DFT results

DFT-r2SCAN predicts that IrTi26N27 (Fm-3m) (NM calculation) has a crystallographic density Dx of 5.87 g/cm3, a cohesive energy per atom of 6.60 eV atom⁻¹ and a D(EF) of 0.438 per eV per atom. DFT-r2SCAN gives the tetragonal diiron boride (3 1 2) surface (I4/mcm) a work function φ of 4.44 eV. In the lab, Fe2B (I4/mcm) shows a work function of 3.3 eV. DFT-PBEsol predicts that B5CN4 (Pmma) has a crystallographic density Dx of 3.37 g/cm3 and a D(EF) of 0.03 per eV per atom. DFT-PBEsol gives Y2Pd4AlSn (P4/mmm) a cell volume per atom of 18.1 Å³ per atom. DFT-r2SCAN gives Hf6Li3N8 (P-3m1) a computed band gap of 0.00 eV. DFT-r2SCAN predicts that Zr2Ge2SbTe (P4mm) has a formation energy of -0.75 eV atom⁻¹. DFT-r2SCAN predicts that the (101) surface of TiNb2Co2NiSi3 (P21/c) (no spin) has a work function φ of 4.46 eV. DFT-r2SCAN gives Sc7ThN8 (Fm-3m) a shear modulus μ of 140 GPa and a modulus of elasticity in tension of 341 GPa.